Sc2MgGeO6 [R3], on the lattice of MgSc2SnO6 / GGA-PBEsol (remark: without LO-TO splitting) / highest phonon wavenumber at q = 0 (without LO–TO splitting): 594 cm⁻¹
AlAg2LaMg [I-4m2] / PET-OMat-S (machine-learned potential) (remark: without LO-TO splitting) / highest phonon wavenumber at q = 0 (without LO–TO splitting): 250 cm⁻¹
AlRhRu4 [P-6m2] / PET-MAD-S 1.6 (machine-learned potential) (remark: without LO-TO splitting) / highest phonon wavenumber at q = 0 (without LO–TO splitting): 342 cm⁻¹
CdCu2GeS2Te2 [Fmm2] / SevenNet-l3i5 (machine-learned potential) (remark: without LO-TO splitting) / highest phonon wavenumber at q = 0 (without LO–TO splitting): 284 cm⁻¹
B1 magnesium selenide, -4.5% uniaxial strain along [111] / r2SCAN meta-GGA (remark: without LO-TO splitting) / highest phonon wavenumber at q = 0 (without LO–TO splitting): 197 cm⁻¹
Bi2Se2IBr [Pm], +1.6% uniaxial strain along [001] / r2SCAN+D3(BJ) (remark: without LO-TO splitting) / highest phonon wavenumber at q = 0 (without LO–TO splitting): 178 cm⁻¹
Au2BaB2 [I4/mmm] / GGA-PBEsol (remark: without LO-TO splitting) / highest phonon wavenumber at q = 0 (without LO–TO splitting): 438 cm⁻¹
InLi2Cl3 [Immm] / BEEF-vdW (remark: doubtful: the result may have an error that comes from the set-up or the analysis; without LO-TO splitting) / highest phonon wavenumber at q = 0 (without LO–TO splitting): 437 cm⁻¹
InPd2Ti [Fm-3m] / GGA-PBEsol (remark: without LO-TO splitting) / highest phonon wavenumber at q = 0 (without LO–TO splitting): 186 cm⁻¹
ZnCd2SeTe2 [I-4m2], +3.6% shear strain between [001] and [100] / GGA-PBEsol (remark: without LO-TO splitting) / highest phonon wavenumber at q = 0 (without LO–TO splitting): 186 cm⁻¹
CsFrAt2 [P4/mmm], -0.8% biaxial strain in the (001) plane / GGA-PBEsol (remark: without LO-TO splitting) / highest phonon wavenumber at q = 0 (without LO–TO splitting): 56 cm⁻¹
GaZnAuTi [Pmmm] / PET-OMat-S (machine-learned potential) (remark: without LO-TO splitting) / highest phonon wavenumber at q = 0 (without LO–TO splitting): 248 cm⁻¹